Simulation summary

isolated neutral He–W diatomic system, lowest electronic state found, relative to the separated-atom limit / scalar-relativistic CCSD(T) (remark: not checked against measurements; lacks spin-orbit coupling, which matters here) / interaction energy (0.6 Å apart): 141.1 eV / interaction energy (0.7 Å apart): 83.66 eV / interaction energy (0.8 Å apart): 51.61 eV / interaction energy (0.9 Å apart): 32.59 eV / interaction energy (1 Å apart): 20.81 eV / interaction energy (1.1 Å apart): 13.10 eV
α-cristobalite SiO2(101) with 4.9 single silanols per nm², N atom (in C8H19MoN2O; bonded to C and Mo; accepting an H bond from O) of the adsorbed product of the step O-Mo(NtBu)2(NMe2)* + H2O → O-Mo(NtBu)2(OH)* + HNMe2 (earlier: Mo(NtBu)2(NMe2)2 binds at O-H and loses NMe2 as HNMe2), coverage 0.61 per nm² / r²SCAN on r²SCAN+rVV10 geometries (remark: the product may have lower forms) / Bader charge of N (ground state): -1.12 e / Bader charge of N (with the core hole, counting its charge): -1.05 e / adsorbate's gain of Bader electrons with the core hole (which overstates the charge transfer): 0.19
β-silicon nitride, Pd_Si defect / r²SCAN with HSE06 band edges / zero phonon line (hole capture at charge -2): 2.99 eV / relaxation energy (hole capture at charge -2): 0.70 eV / mean phonon energy (hole capture at charge -2): 85 meV / lower bound on the Huang Rhys factor (hole capture at charge -2): 8.2 / classical barrier to nonradiative capture (hole capture at charge -2): 1.87 eV / emission width at 300 K (hole capture at charge -2): 0.60 eV
acid dissociation equilibrium HNO₃ ⇌ H⁺ + NO₃⁻ in aqueous solution, ligand, in any protonation state: nitrate / r²SCAN-D4/SMD//B3LYP-D4 with 12 explicit outer waters (remark: the method's mean absolute error on like measurements is 2.0 log units; a structure keeps a stray imaginary mode; a species often fell apart among outer waters) / pKa at 25 °C: -3.3